With LDA, we obtain for the (100) surface of MoW [#65] (d_slab = 9.4 Å) (remark: doubtful: it includes the strain energy of another functional's geometry) a γ_surf of 4.19 J/m^2.